DFT results

formula  space group  method  result
tetragonal Ga2Mn6N  P4/mmm  r²SCAN  3d-projected local density of states at the Fermi level per eV per manganese atom 0.65; 4s-projected local density of states at the Fermi level per eV per gallium atom 0.041; 4p-projected local density of states at the Fermi level per eV per gallium atom 0.37; 2p-projected local density of states at the Fermi level per eV per nitrogen atom 0.095
tetragonal AlMgZr2  P4/mmm  r²SCAN  4d-projected local density of states at the Fermi level per eV per zirconium atom 1.43; 3p-projected local density of states at the Fermi level per eV per aluminum atom 0.26
monoclinic Al2Ga2Mn3  C2/m  r²SCAN  3d-projected local density of states at the Fermi level per eV per manganese atom 0.54; 4s-projected local density of states at the Fermi level per eV per gallium atom 0.023; 4p-projected local density of states at the Fermi level per eV per gallium atom 0.18; 3p-projected local density of states at the Fermi level per eV per aluminum atom 0.19
HfZr2FeRh2Al3  Amm2  r²SCAN  5d-projected local density of states at the Fermi level per eV per hafnium atom 0.56; 4d-projected local density of states at the Fermi level per eV per zirconium atom 0.60; 3d-projected local density of states at the Fermi level per eV per iron atom 0.90; 4d-projected local density of states at the Fermi level per eV per rhodium atom 0.29; 3p-projected local density of states at the Fermi level per eV per aluminum atom 0.28